| formula | space group | method | theoretical direct gap E_g,dir [eV] |
|---|---|---|---|
| Rb2SeF4Br2 | I4/mmm | SCAN0 | 3.653 |
| tetragonal CsNaMg₂P₂ | P4mm | M05-2X | 3.532 |